We ran N12 on Fe substituting for Rh in BaRh2P2 (space group I4/mmm) (1 in 10) and found that its density of electronic states g(E) within roughly 0.4 eV on either side of the Fermi level is 0.647 states/eV per atom.
We ran LDA on Hg substituting for Zn in Ca5Zn2Al (space group Fmmm) (1 in 8) and found that its density of electronic states g(E) within roughly 0.4 eV on either side of the Fermi level is 0.869 states/eV per atom.
When $\mathrm{Ag_{Pd}}$ (next to 6 Au, 2 Cr and 4 Pd) in Au$_{2}$CrPd$_{3}$ (space group P2/m) (substituted fraction x = 1/12) is calculated with r²SCAN, the density of electronic states g(E) within roughly 0.4 eV on either side of the Fermi level is 0.734 states/eV per atom, the net spin magnetic moment per cell is 0.000 μB and the largest atomic spin magnetic moment is 3.702 μB.
When Ge$_{3}$Pb (space group I-42d) is calculated with revTPSS, the density of electronic states g(E) within roughly 0.4 eV on either side of the Fermi level is 0.105 states/eV per atom.
We ran MS1 on CoCu$_{3}$Ni$_{3}$ (space group R3m) and found that its density of electronic states g(E) within roughly 0.4 eV on either side of the Fermi level is 0.573 states/eV per atom, its spin polarization P close to the Fermi level is -45.23 % and its largest atomic spin magnetic moment is 1.868 μB.
We ran GGA-PBEsol on a neutral Zr vacancy (site 3 of 3) in Zr3Ta3Al2C4 (space group P3m1) (36-atom cell) and found that its density of electronic states g(E) within roughly 0.4 eV on either side of the Fermi level is 0.311 states/eV per atom.
When neutral $\mathrm{Vac_{Mn}}$ (7-fold site) in MnSe (manganese(II) selenide) (space group R-3m) (simulation box of 24 atoms) is calculated with GGA-PBEsol (remark: not the ground state; doubtful: the average over energy may be far from the value at the Fermi level itself, and can even change the other way), the density of electronic states g(E) within roughly 0.4 eV on either side of the Fermi level is 0.737 states/eV per atom.
When AgS$_{4}$Zr$_{2}$ (space group I4$_{1}$/amd) is calculated with GFN1-xTB (tight binding), the density of electronic states g(E) within roughly 0.4 eV on either side of the Fermi level is 1.819 states/eV per atom.